First-principles data

Measurements on PbFe0.5Nb0.5O3 (alloy, rhombohedral perovskite, R3) find an ordered moment of 0.8 μB (polycrystal, for Fe, 77 K, neutron diffraction).
Task: estimate the r2SCAN meta-GGA result for NbFePb$_2$O$_6$ in Pmm2 (remark: not the ground state; doubtful: it relaxed to a cell whose proportions differ from the given one's by over 8%).
Answer: largest local magnetic moment (spin contribution) 4.078 μ_B

Task: estimate the DFT (PBEsol) result for Ru$_2$BiTiO$_6$ in R3.
Answer: largest local magnetic moment (spin contribution) 0.470 μ_B

Task: estimate the PBE+D3(BJ) result for the neutral Vac$_{\mathrm{Mg}}$ defect in h-magnesium oxide in P6$_3$/mmc (calculated in a cell of 32 atoms).
Answer: largest local magnetic moment (spin contribution) 0.410 μ_B

Task: estimate the DFT (PBE) result for ilmenite-type NiMnO$_3$ (0001) (13.7-Å-thick slab) (remark: not the ground state; doubtful).
Answer: largest local magnetic moment (spin contribution) 2.553 μ_B